[r²SCAN+SOC] MoZn3Ga3 (space group R-3m): density of states within about 0.2 eV of the Fermi energy = 0.397 states/eV per atom
[WC] Ta2V2GeSi (space group P4mm): density of states within about 0.2 eV of the Fermi energy = 0.555 states/eV per atom
[HSE06] PtAl4Si (space group R-3m, No. 166) (remark: doubtful: the k-mesh, or the interpolation on it, may be too coarse): density of states within about 0.2 eV of the Fermi energy = 0.237 states/eV per atom
[r²SCAN+rVV10] YNi2In4 (space group I4/mmm, No. 139): density of states within about 0.2 eV of the Fermi energy = 0.579 states/eV per atom
[HSE06] Sc2AsS (space group R-3m, No. 166): density of states within about 0.2 eV of the Fermi energy = 0.303 states/eV per atom, Fermi velocity averaged over the Fermi surface = 7.537 10⁵ m/s
[PBEsol] MoIrGeSi (space group Cmmm, No. 65): density of states within about 0.2 eV of the Fermi energy = 0.549 states/eV per atom, isotropic shear modulus μ (Hill approximation) = 73.05 GPa, VRH Young's modulus = 198.7 GPa, ν (Hill average) = 0.360, longitudinal acoustic velocity (polycrystalline average) = 5.350 km/s, transverse elastic wave velocity in the polycrystal = 2.500 km/s
[PBEsol] Sc3Bi2 (space group R-3m, No. 166): density of states within about 0.2 eV of the Fermi energy = 1.075 states/eV per atom, isotropic shear modulus μ (Hill approximation) = 25.51 GPa, VRH Young's modulus = 66.04 GPa, c11 = 80.63 GPa, c12 = 39.56 GPa, c13 = 35.70 GPa
[HSE06] Z-phase TaCrN (space group P4/nmm, No. 129), +1.5% biaxial strain in the (001) plane: density of states within about 0.2 eV of the Fermi energy = 0.286 states/eV per atom, strain energy per atom = 12.82 meV/atom, avg. in-plane stress (+ = tension) = 12.09 GPa